monoclinic Al2AgSe3I (Cm) / PBEsol / mean atomic volume: 26.6 Å³/atom
tetragonal Zn2Au2LaB (P4/mmm) / HSE06 / mean atomic volume: 18.3 Å³/atom
La2Se3 (R-3c) / GW (G₀W₀@r2SCAN) / theoretical direct gap Eg,dir: 3.787 eV; vs observed: La2Se3 (I-43d): band gap = 2.3 eV
tetragonal Rb4OCl2 (I4/mmm) / PBEsol / formation energy: -1.53 eV/atom
orthorhombic Lu4PbBaO8 (Amm2) / PBEsol / harmonic mean of the directional hole effective masses: 2.095 mₑ / shear modulus (VRH average): 43.74 GPa / E_VRH: 117.8 GPa / frequency of the highest optical mode at Γ in the computed cell: 574.5 1/cm / Poisson's ratio νH in the Hill approximation: 0.347 / polycrystalline longitudinal elastic wave velocity vl: 4.410 km s⁻¹
tetragonal ZnHg2MgTe4 (P-4m2), same cell size and shape as CdHg2ZnTe4 / PBEsol (remark: without LO-TO splitting) / highest optical phonon frequency at Γ: 267 1/cm
tellurantimony (antimony telluride), applied [1-100]–[11-20] shear of +2.4% / MACE-MPA-0+D3(BJ) (machine-learned potential) / lowest ω_opt(Γ) (< 0 if imaginary): 54.79 1/cm
orthorhombic AlPd2Mg2 (Immm) / HSE06 / N(E) within ~0.2 eV of EF: 0.335 states/eV per atom / shear modulus (VRH average): 30.07 GPa / E_VRH: 80.90 GPa / Poisson's ratio νH in the Hill approximation: 0.345 / polycrystalline longitudinal elastic wave velocity vl: 4.817 km s⁻¹ / isotropic aggregate VS: 2.342 km s⁻¹
orthorhombic NaPS3 (Immm) / HSE06 / theoretical direct gap Eg,dir: 2.594 eV
trigonal tin selenide (P3m1), (0001) in-plane biaxial strain of +2.4% / LDA (remark: doubtful: it relaxed to a cell whose proportions differ from the given one's by over 8%) / lowest ω_opt(Γ) (< 0 if imaginary): 129.0 1/cm
rhombohedral NbAu3S3Te (R3m) / MS1 / harmonic mean of the directional hole effective masses: 0.439 mₑ
trigonal Ru3Ge2 (P-3m1) / PET-MAD-S 1.6 (machine-learned potential) / mean atomic volume: 15.0 Å³/atom
Ba3Sr3SSe3Te2 (Cm) / r2SCAN+SOC / formation energy: -2.26 eV/atom
orthorhombic GaAl2In2P4As (Imm2) / BEEF-vdW / mean atomic volume: 23.6 Å³/atom
cubic CuRh2Zr (Fm-3m) / HSE06 / lowest ω_opt(Γ) (< 0 if imaginary): 161.4 1/cm
Heusler Co2TiSi / BLYP / mean atomic volume: 12.4 Å³/atom
tetragonal Al2Co3V (P4/mmm) / SevenNet-0 (machine-learned potential) / lowest ω_opt(Γ) (< 0 if imaginary): 125.6 1/cm
monoclinic Ta4Hf (C2/m) / optB86b-vdW / N(E) within ~0.2 eV of EF: 1.490 states/eV per atom
Fe3Al2Pb (P-6m2) / r²SCAN / mean atomic volume: 16.4 Å³/atom
orthorhombic NbInTlLiTe4 (I222) / PET-OMat-S (machine-learned potential) (remark: without LO-TO splitting) / highest optical phonon frequency at Γ: 265 1/cm
triclinic TiFeF6 (P-1) / HSE06 (remark: not the ground state) / largest local spin magnetic moment μ_spin: 3.617 μ_B
monoclinic In2KCsO2 (Cm) / LDA (remark: without LO-TO splitting) / highest optical phonon frequency at Γ: 393 1/cm
tetragonal HgPdTi4 (P4/mmm) / r2SCAN+rVV10 / mean atomic volume: 16.9 Å³/atom
cubic In3Mg (Pm-3m) / HSE06 / N(E) within ~0.2 eV of EF: 0.333 states/eV per atom
monoclinic Hf2NbTiCr2N6 (C2) / WC / N(E) within ~0.4 eV of EF: 0.423 states/eV per atom / spin polarization ratio near the Fermi energy: 8.36 % / largest local spin magnetic moment μ_spin: 2.389 μ_B
Cs2CdZnP2 (P-6m2) / N12-SX / theoretical bandgap energy: 0.94 eV
trigonal SnMgSeO6 (P312) / LDA / K0: 135 GPa
orthorhombic MgCdSTe (Pmm2) / r²SCAN / lowest ω_opt(Γ) (< 0 if imaginary): 54.75 1/cm
cubic lithium antimonide (Fm-3m), (001) in-plane biaxial strain of +3% / HSE06 / theoretical bandgap energy: 0.98 eV; vs observed: unstrained Li3Sb (β, Fm-3m): band gap = 1.25 eV
half-Heusler SnPtMg / PET-OMAD-S (machine-learned potential) / shear modulus (VRH average): 29.50 GPa / E_VRH: 80.16 GPa / c11: 131.7 GPa / c12: 75.96 GPa / c44: 30.63 GPa / Poisson's ratio νH in the Hill approximation: 0.359
trigonal Al2CuRu3 (P3m1) / PET-OMAD-S (machine-learned potential) (remark: without LO-TO splitting) / highest optical phonon frequency at Γ: 357 1/cm
bcc niobium, (001) in-plane biaxial strain of -2% / HSE06 / theoretical bandgap energy: 0.00 eV; vs observed: unstrained Nb (Im-3m): band gap = 0 eV (a metal, no gap)